{"compound": "SrSi2", "space_group": "P-3m1", "method": "PBE", "electronic DOS in a window of about ±0.4 eV centered on the Fermi energy [states/eV per atom]": 0.254}
{"compound": "In6P3BiSb2", "space_group": "Cm, no. 8", "method": "PBEsol", "electronic DOS in a window of about ±0.4 eV centered on the Fermi energy [states/eV per atom]": 0.095}
{"compound": "Pt3Al", "space_group": "P4/mbm, no. 127", "system": "neutral Al monovacancy (V_Al), 32-site supercell", "method": "r2SCAN", "electronic DOS in a window of about ±0.4 eV centered on the Fermi energy [states/eV per atom]": 0.598}
{"compound": "Hf2TaNbN4", "space_group": "P3m1", "method": "BLYP", "electronic DOS in a window of about ±0.4 eV centered on the Fermi energy [states/eV per atom]": 0.269}